Relaxed structures from a DFT study of one impact of a neutral 75 eV Ar atom on initially bare Si(100), with buckled dimers (p(2×2)), after adding 13.5 F per nm²; incident along the normal, aimed at a point 0.1 Å from the highest Si atom, on a line that passes 1.30 Å from F 0.8 Å above the top and 1.50 Å from F 0.6 Å above the top

They can include metastable forms, forms that only their symmetry keeps from distorting, and reference structures, such as a clean host or a free molecule. Many lattices were held, and may come from another functional. Learned potentials proposed many of the starting structures, and made any amorphous part.

A slab after an impact (32 F, 32 H and 112 Si atoms), relaxed in r2SCAN with the first 64 atoms held:
176
Lattice="10.8715 10.8715 0 -10.8715 10.8715 0 0 0 24.9" pbc="T T F"
H -1.903 3.509 2
H 3.515 3.532 2.007
H -0.791 4.621 2
H 4.622 4.638 2.007
H -4.622 6.233 2.007
H 0.791 6.251 2
H -3.515 7.339 2.007
H 1.903 7.362 2
H -7.338 8.945 2
H 3.533 8.945 2
H -1.92 8.968 2.007
H 8.951 8.968 2.007
H -6.227 10.056 2
H -0.814 10.074 2.007
H 4.644 10.056 2
H 10.057 10.074 2.007
H -10.057 11.669 2.007
H -4.644 11.687 2
H 0.814 11.669 2.007
H 6.227 11.687 2
H -8.951 12.775 2.007
H -3.533 12.798 2
H 1.92 12.775 2.007
H 7.338 12.798 2
H -1.903 14.381 2
H 3.515 14.404 2.007
H -0.791 15.492 2
H 4.621 15.51 2.007
H -4.622 17.105 2.007
H 0.791 17.123 2
H -3.515 18.211 2.007
H 1.903 18.234 2
Si 0 0 2.928
Si -2.718 2.718 2.928
Si 2.718 2.718 2.928
Si -5.436 5.436 2.928
Si 0 5.436 2.928
Si 5.436 5.436 2.928
Si -8.154 8.154 2.928
Si -2.718 8.154 2.928
Si 2.718 8.154 2.928
Si 8.154 8.154 2.928
Si -5.436 10.872 2.928
Si 0 10.872 2.928
Si 5.436 10.872 2.928
Si -2.718 13.589 2.928
Si 2.718 13.589 2.928
Si 0 16.307 2.928
Si -1.359 1.359 4.287
Si -4.077 4.077 4.287
Si 1.359 4.077 4.287
Si -6.795 6.795 4.287
Si -1.359 6.795 4.287
Si 4.077 6.795 4.287
Si -9.513 9.513 4.287
Si -4.077 9.513 4.287
Si 1.359 9.513 4.287
Si 6.795 9.513 4.287
Si -6.795 12.231 4.287
Si -1.359 12.231 4.287
Si 4.077 12.231 4.287
Si -4.077 14.948 4.287
Si 1.359 14.948 4.287
Si -1.359 17.666 4.287
Si 0.095 8.061 5.532
Si -2.508 10.666 5.501
Si 2.646 5.489 5.628
Si -5.495 8.191 5.65
Si 8.151 10.863 5.628
Si 5.422 13.599 5.58
Si -5.556 13.683 5.59
Si 2.683 16.343 5.636
Si -0.005 19.031 5.566
Si -0.007 2.757 5.665
Si -2.727 5.447 5.688
Si 5.421 8.165 5.661
Si -8.156 10.895 5.708
Si 2.736 10.875 5.701
Si -0.015 13.602 5.663
Si -2.721 16.303 5.721
Si -1.159 9.38 6.847
Si 3.989 4.143 6.908
Si 6.78 12.267 6.92
Si 4.072 14.954 6.905
Si -1.345 20.333 6.923
Si -4.166 6.817 6.974
Si 1.34 6.839 6.994
Si -2.627 12.302 7.032
Si 1.358 12.283 7.024
Si 1.318 17.757 6.967
Si 1.349 1.429 7.052
Si -1.312 4.136 7.092
Si 6.765 6.837 7.057
Si -6.82 9.509 7.126
Si 4.107 9.502 7.103
Si -1.299 14.959 7.109
Si -4.745 12.813 7.573
Si -2.711 8.222 8.117
Si 5.353 5.422 8.31
Si 0.075 10.779 8.28
Si 10.838 10.842 8.268
Si 8.16 13.556 8.306
Si 2.717 13.703 8.337
Si 5.368 16.268 8.33
Si 2.754 2.798 8.408
Si 2.685 8.118 8.425
Si 8.175 8.186 8.382
Si 5.516 10.934 8.383
Si 0.056 16.452 8.431
Si 2.607 19.015 8.447
Si 0.024 5.588 8.482
Si -5.537 10.853 8.593
Si -1.868 11.688 9.123
Si -2.11 13.99 9.13
Si -4.39 14.463 9.226
Si -3.471 9.985 9.512
Si 9.112 11.785 9.504
Si 3.6 6.296 9.613
Si 7.374 10.063 9.564
Si 4.086 12.308 9.619
Si 6.783 14.872 9.633
Si 1.853 15.502 9.644
Si 3.587 17.188 9.608
Si 1.854 4.622 9.652
Si -1.531 6.969 9.691
Si 1.381 9.556 9.793
Si 1.112 20.355 9.784
Si -6.954 12.186 9.89
Si -1.432 17.685 9.858
F -1.141 14.651 10.257
Si -3.118 5.727 10.782
F 1.073 1.562 10.885
F -4.334 6.808 10.877
Si 2.527 11.235 10.881
Si -8.734 11.206 10.962
Si 5.288 13.726 10.968
Si -5.338 13.393 11.058
Si -2.218 8.81 11.179
Si -0.65 19.48 11.164
F -4.28 16.832 11.252
F 5.31 8.302 11.451
F -6.273 8.733 11.453
F 4.354 14.919 11.503
Si -2.724 16.724 11.62
Si -6.931 7.3 11.692
Si 4.117 7.272 11.656
Si -0.038 9.382 11.67
F -4.254 12.387 11.673
Si 8.152 9.87 11.761
Si 1.126 14.963 11.819
Si 1.277 4.287 11.888
Si 9.101 11.96 11.874
F 0.481 13.517 11.886
F -0.234 3.828 12.03
F 2.902 8.2 12.077
F -2.632 15.264 12.23
F -2.711 5.415 12.283
F 5.787 12.935 12.255
F 8.313 13.285 12.259
F -5.849 14.296 12.256
F 0.048 16.053 12.256
F 2.48 18.452 12.261
F 3.009 10.889 12.372
F 0.156 10.748 12.479
F -8.448 10.872 12.486
F 1.386 5.673 12.647
F -2.869 8.32 12.56
F -0.063 19.093 12.605
F 2.188 3.26 12.668
F 0.325 8.209 12.678
F -0.518 1.078 12.855
F 4.424 6.326 12.875
F -6.129 6.611 12.858
F -2.471 17.677 12.857
F 7.366 9.238 12.999
F 2.194 14.983 12.983

A slab after an impact (32 F, 32 H and 112 Si atoms), relaxed in PBEsol with the first 64 atoms held:
176
Lattice="10.8715 10.8715 0 -10.8715 10.8715 0 0 0 24.9" pbc="T T F"
H -1.903 3.509 2
H 3.515 3.532 2.007
H -0.791 4.621 2
H 4.622 4.638 2.007
H -4.622 6.233 2.007
H 0.791 6.251 2
H -3.515 7.339 2.007
H 1.903 7.362 2
H -7.338 8.945 2
H 3.533 8.945 2
H -1.92 8.968 2.007
H 8.951 8.968 2.007
H -6.227 10.056 2
H -0.814 10.074 2.007
H 4.644 10.056 2
H 10.057 10.074 2.007
H -10.057 11.669 2.007
H -4.644 11.687 2
H 0.814 11.669 2.007
H 6.227 11.687 2
H -8.951 12.775 2.007
H -3.533 12.798 2
H 1.92 12.775 2.007
H 7.338 12.798 2
H -1.903 14.381 2
H 3.515 14.404 2.007
H -0.791 15.492 2
H 4.621 15.51 2.007
H -4.622 17.105 2.007
H 0.791 17.123 2
H -3.515 18.211 2.007
H 1.903 18.234 2
Si 0 0 2.928
Si -2.718 2.718 2.928
Si 2.718 2.718 2.928
Si -5.436 5.436 2.928
Si 0 5.436 2.928
Si 5.436 5.436 2.928
Si -8.154 8.154 2.928
Si -2.718 8.154 2.928
Si 2.718 8.154 2.928
Si 8.154 8.154 2.928
Si -5.436 10.872 2.928
Si 0 10.872 2.928
Si 5.436 10.872 2.928
Si -2.718 13.589 2.928
Si 2.718 13.589 2.928
Si 0 16.307 2.928
Si -1.359 1.359 4.287
Si -4.077 4.077 4.287
Si 1.359 4.077 4.287
Si -6.795 6.795 4.287
Si -1.359 6.795 4.287
Si 4.077 6.795 4.287
Si -9.513 9.513 4.287
Si -4.077 9.513 4.287
Si 1.359 9.513 4.287
Si 6.795 9.513 4.287
Si -6.795 12.231 4.287
Si -1.359 12.231 4.287
Si 4.077 12.231 4.287
Si -4.077 14.948 4.287
Si 1.359 14.948 4.287
Si -1.359 17.666 4.287
Si 0.065 8.091 5.529
Si -5.494 13.647 5.539
Si 2.659 5.47 5.629
Si -5.48 8.144 5.611
Si 5.433 8.152 5.635
Si 8.169 10.847 5.626
Si 0.048 13.582 5.566
Si 5.453 13.571 5.572
Si 2.713 16.316 5.603
Si 0.016 19.011 5.559
Si -0.007 2.752 5.668
Si -2.716 5.433 5.698
Si -8.15 10.878 5.696
Si 2.75 10.853 5.689
Si -2.704 16.307 5.684
Si -3.494 9.959 6.484
Si -2.183 11.836 6.508
Si 4.043 4.099 6.859
Si -1.211 9.313 6.929
Si 6.811 12.25 6.931
Si 4.112 14.932 6.878
Si 1.356 17.717 6.929
Si -1.306 20.333 6.907
Si 1.369 1.417 7.029
Si -4.142 6.8 6.991
Si 1.32 6.835 6.98
Si 6.781 6.826 7.009
Si 1.337 12.232 6.983
Si -1.166 15.016 6.957
Si -1.306 4.125 7.116
Si -6.806 9.453 7.06
Si 4.116 9.47 7.075
Si -4.49 12.665 7.35
Si 5.369 5.415 8.235
Si -2.619 8.049 8.249
Si 2.712 13.664 8.239
Si 0.022 10.784 8.264
Si -2.365 13.547 8.266
Si 8.186 13.519 8.349
Si -8.031 13.598 8.338
Si 5.418 16.21 8.323
Si -2.667 19.033 8.304
Si 0.016 21.691 8.264
Si 2.735 8.055 8.398
Si -5.355 10.744 8.382
Si 5.546 10.871 8.35
Si 0.109 16.379 8.373
Si 2.65 18.969 8.391
Si 0.059 5.555 8.499
Si -4.385 14.409 8.98
Si -3.378 9.921 9.45
Si 7.418 10.014 9.526
Si -1.74 11.688 9.471
Si 9.146 11.723 9.523
Si 4.104 12.306 9.53
Si 3.635 17.147 9.547
Si 1.928 4.539 9.554
Si 3.632 6.225 9.583
Si 1.917 15.458 9.565
Si 1.31 9.396 9.746
Si -6.834 12.073 9.701
Si 6.795 14.83 9.683
Si -1.371 17.632 9.704
Si 1.188 20.296 9.735
Si -1.403 6.867 9.886
Si 2.851 10.798 10.692
F 1.204 1.468 10.845
Si -5.3 13.367 10.845
Si -3.049 5.631 10.906
F -4.251 6.754 10.908
Si -8.578 11.119 10.888
F -1.405 12.019 11.03
Si 5.294 13.635 10.998
Si -0.57 19.374 11.047
F -4.18 17.066 11.053
Si -2.169 8.826 11.22
F 5.126 8.446 11.278
F -6.091 8.714 11.275
Si -2.673 16.572 11.335
F -2.75 14.98 11.436
Si 4.15 7.212 11.63
Si -6.852 7.331 11.59
F -0.284 3.639 11.684
Si 1.227 4.178 11.734
Si 8.241 9.68 11.686
F -4.269 12.434 11.654
F 4.302 14.729 11.664
Si 1.415 14.792 11.749
Si 0.043 9.321 11.762
Si 9.182 11.776 11.916
F -5.909 14.444 11.871
F 1.86 13.266 12.001
F -0.156 14.853 12.024
F 2.565 18.651 12.084
F 2.839 7.928 12.205
F 3.289 10.682 12.221
F 5.815 12.722 12.207
F -2.812 5.241 12.44
F -8.243 10.816 12.424
F 1.169 5.596 12.465
F 0.518 10.69 12.474
F 8.391 13.058 12.453
F -0.027 18.869 12.482
F -2.902 8.433 12.604
F 2.105 3.236 12.668
F -0.368 0.819 12.82
F 4.721 6.369 12.845
F -6.155 6.618 12.825
F 0.312 8.177 12.849
F 7.52 8.817 12.839
F -2.274 17.076 12.79
F 2.082 15.701 12.868

A slab after an impact (32 F, 32 H and 112 Si atoms), relaxed in PBEsol with the first 64 atoms held:
176
Lattice="10.8715 10.8715 0 -10.8715 10.8715 0 0 0 24.9" pbc="T T F"
H -1.903 3.509 2
H 3.515 3.532 2.007
H -0.791 4.621 2
H 4.622 4.638 2.007
H -4.622 6.233 2.007
H 0.791 6.251 2
H -3.515 7.339 2.007
H 1.903 7.362 2
H -7.338 8.945 2
H 3.533 8.945 2
H -1.92 8.968 2.007
H 8.951 8.968 2.007
H -6.227 10.056 2
H -0.814 10.074 2.007
H 4.644 10.056 2
H 10.057 10.074 2.007
H -10.057 11.669 2.007
H -4.644 11.687 2
H 0.814 11.669 2.007
H 6.227 11.687 2
H -8.951 12.775 2.007
H -3.533 12.798 2
H 1.92 12.775 2.007
H 7.338 12.798 2
H -1.903 14.381 2
H 3.515 14.404 2.007
H -0.791 15.492 2
H 4.621 15.51 2.007
H -4.622 17.105 2.007
H 0.791 17.123 2
H -3.515 18.211 2.007
H 1.903 18.234 2
Si 0 0 2.928
Si -2.718 2.718 2.928
Si 2.718 2.718 2.928
Si -5.436 5.436 2.928
Si 0 5.436 2.928
Si 5.436 5.436 2.928
Si -8.154 8.154 2.928
Si -2.718 8.154 2.928
Si 2.718 8.154 2.928
Si 8.154 8.154 2.928
Si -5.436 10.872 2.928
Si 0 10.872 2.928
Si 5.436 10.872 2.928
Si -2.718 13.589 2.928
Si 2.718 13.589 2.928
Si 0 16.307 2.928
Si -1.359 1.359 4.287
Si -4.077 4.077 4.287
Si 1.359 4.077 4.287
Si -6.795 6.795 4.287
Si -1.359 6.795 4.287
Si 4.077 6.795 4.287
Si -9.513 9.513 4.287
Si -4.077 9.513 4.287
Si 1.359 9.513 4.287
Si 6.795 9.513 4.287
Si -6.795 12.231 4.287
Si -1.359 12.231 4.287
Si 4.077 12.231 4.287
Si -4.077 14.948 4.287
Si 1.359 14.948 4.287
Si -1.359 17.666 4.287
Si 2.73 5.424 5.635
Si 0.064 8.12 5.576
Si -5.485 8.174 5.632
Si -2.706 10.847 5.608
Si 8.175 10.847 5.629
Si -5.448 13.6 5.59
Si -0.006 13.587 5.634
Si 5.449 13.575 5.576
Si 2.7 16.322 5.641
Si 0.011 19.011 5.567
Si -0.016 2.757 5.661
Si -2.715 5.418 5.681
Si 5.427 8.157 5.653
Si 2.764 10.841 5.679
Si -8.154 10.884 5.691
Si -2.731 16.329 5.676
Si -4.19 6.743 6.946
Si -1.315 9.452 6.865
Si -4.132 12.193 6.948
Si 6.818 12.256 6.922
Si -6.76 14.937 6.932
Si 4.089 14.914 6.893
Si -1.316 20.326 6.923
Si 1.349 1.419 7.018
Si 1.374 6.825 6.964
Si 6.762 6.824 7.039
Si 1.366 12.231 6.966
Si -1.327 14.959 7.002
Si 1.288 17.68 6.966
Si -1.307 4.128 7.115
Si -6.842 9.456 7.083
Si 4.119 9.492 7.101
Si -2.733 8.096 8.116
Si 2.77 2.774 8.333
Si 8.178 13.531 8.347
Si -2.744 13.648 8.334
Si 2.687 13.663 8.274
Si -5.425 16.233 8.336
Si 5.366 16.22 8.34
Si -2.658 19.019 8.338
Si 0.006 21.708 8.267
Si 2.715 8.085 8.417
Si -5.451 10.842 8.391
Si 0.115 10.86 8.418
Si 5.549 10.908 8.363
Si -2.176 11.319 8.379
Si -0.015 16.348 8.412
Si 2.597 18.968 8.415
Si 0.067 5.587 8.458
Si -3.576 9.823 9.471
Si 7.416 10.022 9.526
Si 9.138 11.741 9.527
Si 1.921 4.604 9.586
Si 3.67 6.264 9.6
Si 4.112 12.325 9.555
Si 1.832 15.446 9.558
Si 3.569 17.145 9.572
Si -1.423 7.018 9.716
Si -6.776 12.247 9.693
Si -0.727 12.902 9.666
Si 6.796 14.869 9.672
Si -3.966 15.043 9.72
Si -1.418 17.637 9.814
Si 1.2 20.361 9.763
Si 1.37 9.425 9.852
Si 3.066 10.678 10.725
Si -3.03 5.733 10.783
F 1.314 1.533 10.875
F -4.264 6.811 10.863
Si -8.48 11.174 10.873
Si -5.353 13.619 10.941
Si 5.283 13.697 11.008
Si -2.166 8.926 11.149
F -1.224 12.405 11.133
Si -0.572 19.429 11.077
F -6.14 8.707 11.269
F -0.437 3.553 11.442
Si -2.844 16.568 11.42
F -4.286 17.348 11.411
F 4.946 8.569 11.475
Si -6.875 7.317 11.626
Si 0.993 4.246 11.685
Si 4.05 7.246 11.688
Si 8.211 9.722 11.702
F 4.285 14.797 11.651
Si 0.003 9.464 11.814
Si 1.376 14.851 11.764
Si 9.167 11.807 11.917
F -4.495 12.636 11.884
F -6.299 14.55 11.867
F -0.197 14.902 12.037
F 2.617 7.869 12.073
F 1.862 13.354 12.067
F 5.805 12.809 12.231
F 2.583 18.632 12.215
F -2.641 5.362 12.288
F 0.647 5.689 12.272
F 3.207 10.78 12.313
F -2.892 15.189 12.274
F -8.115 10.865 12.4
F -2.919 8.495 12.51
F 8.37 13.083 12.465
F 0.039 19.062 12.521
F 0.417 10.792 12.607
F -2.142 17.43 12.617
F -0.368 0.872 12.802
F 1.779 3.457 12.815
F -6.098 6.611 12.816
F 2.035 15.821 12.839
F 0.158 8.276 12.873
F 7.419 8.964 12.872
F 4.477 6.448 12.991

A slab after an impact (30 F, 32 H and 111 Si atoms), relaxed in RPBE with the first 64 atoms held:
173
Lattice="10.8715 10.8715 0 -10.8715 10.8715 0 0 0 24.9" pbc="T T F"
H -1.903 3.509 2
H 3.515 3.532 2.007
H -0.791 4.621 2
H 4.622 4.638 2.007
H -4.622 6.233 2.007
H 0.791 6.251 2
H -3.515 7.339 2.007
H 1.903 7.362 2
H -7.338 8.945 2
H 3.533 8.945 2
H -1.92 8.968 2.007
H 8.951 8.968 2.007
H -6.227 10.056 2
H -0.814 10.074 2.007
H 4.644 10.056 2
H 10.057 10.074 2.007
H -10.057 11.669 2.007
H -4.644 11.687 2
H 0.814 11.669 2.007
H 6.227 11.687 2
H -8.951 12.775 2.007
H -3.533 12.798 2
H 1.92 12.775 2.007
H 7.338 12.798 2
H -1.903 14.381 2
H 3.515 14.404 2.007
H -0.791 15.492 2
H 4.621 15.51 2.007
H -4.622 17.105 2.007
H 0.791 17.123 2
H -3.515 18.211 2.007
H 1.903 18.234 2
Si 0 0 2.928
Si -2.718 2.718 2.928
Si 2.718 2.718 2.928
Si -5.436 5.436 2.928
Si 0 5.436 2.928
Si 5.436 5.436 2.928
Si -8.154 8.154 2.928
Si -2.718 8.154 2.928
Si 2.718 8.154 2.928
Si 8.154 8.154 2.928
Si -5.436 10.872 2.928
Si 0 10.872 2.928
Si 5.436 10.872 2.928
Si -2.718 13.589 2.928
Si 2.718 13.589 2.928
Si 0 16.307 2.928
Si -1.359 1.359 4.287
Si -4.077 4.077 4.287
Si 1.359 4.077 4.287
Si -6.795 6.795 4.287
Si -1.359 6.795 4.287
Si 4.077 6.795 4.287
Si -9.513 9.513 4.287
Si -4.077 9.513 4.287
Si 1.359 9.513 4.287
Si 6.795 9.513 4.287
Si -6.795 12.231 4.287
Si -1.359 12.231 4.287
Si 4.077 12.231 4.287
Si -4.077 14.948 4.287
Si 1.359 14.948 4.287
Si -1.359 17.666 4.287
Si 0.008 8.162 5.579
Si 5.439 8.154 5.644
Si -5.449 13.615 5.603
Si -0.003 13.646 5.605
Si 5.441 13.58 5.626
Si 0.009 19.009 5.616
Si -0.017 2.742 5.684
Si -2.72 5.42 5.716
Si 2.689 5.468 5.654
Si -5.479 8.138 5.682
Si -8.163 10.877 5.723
Si 2.744 10.876 5.702
Si 8.142 10.86 5.687
Si -2.72 16.326 5.714
Si 2.708 16.301 5.667
Si -3.598 9.981 6.558
Si -1.905 11.71 6.55
Si 4.064 4.072 6.947
Si 1.324 6.877 7.002
Si 6.752 12.246 7.041
Si 1.366 12.331 6.978
Si 4.095 14.907 7.003
Si 1.305 17.67 7.034
Si -1.334 20.324 6.993
Si 1.33 1.405 7.084
Si -1.338 4.08 7.146
Si -4.141 6.742 7.085
Si 6.759 6.833 7.074
Si -1.259 9.384 7.112
Si -6.852 9.456 7.137
Si 4.131 9.472 7.075
Si -4.272 12.256 7.128
Si -1.289 14.992 7.077
Si 0.056 10.952 8.342
Si -2.589 13.506 8.344
Si 2.759 2.776 8.417
Si 5.349 5.443 8.378
Si -2.693 8.038 8.416
Si 2.685 8.183 8.443
Si 10.823 10.852 8.383
Si 2.733 13.606 8.428
Si -2.693 19.022 8.442
Si 0.069 5.519 8.462
Si -5.503 10.823 8.522
Si 5.426 10.881 8.485
Si 8.113 13.545 8.473
Si 5.374 16.214 8.473
Si 0.057 16.329 8.538
Si 2.602 18.961 8.505
Si -3.449 10.037 9.282
Si -4.129 14.828 9.497
Si 1.904 4.609 9.66
Si 3.579 6.351 9.684
Si 7.347 10.015 9.654
Si 9.082 11.758 9.694
Si 3.598 17.177 9.742
Si 1.633 9.866 9.764
Si 3.655 11.861 9.754
Si -6.856 12.232 9.826
Si -1.284 12.225 9.81
Si 1.902 15.425 9.773
Si -1.232 6.873 9.891
Si 6.678 14.786 9.879
Si -1.413 17.616 9.913
Si 1.173 20.353 9.854
F -0.256 13.333 10.501
Si -0.281 8.886 11.047
F 1.222 1.506 11.078
Si -2.941 5.632 11.109
Si -2.098 10.497 11.133
Si -8.545 11.162 11.057
Si 5.119 13.229 11.096
Si -5.43 13.624 11.055
F -4.041 6.836 11.246
Si -0.591 19.431 11.218
F 5.065 8.53 11.496
F -6.006 8.704 11.494
F -4.147 17.044 11.62
F -0.396 3.669 11.69
Si -2.592 16.59 11.733
Si 1.082 4.314 11.837
Si -6.805 7.335 11.838
Si 3.985 7.361 11.787
Si 8.157 9.69 11.844
F -6.275 14.698 11.93
F -2.623 14.995 11.996
Si 9.121 11.77 12.143
F 5.93 12.215 12.073
F -4.556 12.728 12.079
F 4.382 14.296 12.076
Si 1.478 14.953 12.072
F 2.665 8.158 12.257
F 0.868 5.777 12.482
F 1.72 13.412 12.478
F -0.032 15.347 12.47
F 2.666 18.701 12.454
F -2.559 5.236 12.625
F -0.04 8.517 12.616
F -8.14 10.852 12.587
F -2.595 10.684 12.672
F 0.024 19.023 12.671
F 8.381 13.045 12.806
F 1.92 3.469 12.908
F -0.399 0.729 13.025
F -6.048 6.551 13.014
F 7.447 8.855 13.046
F 2.377 15.867 13.046
F 4.415 6.484 13.056
F -2.059 17.225 13.105
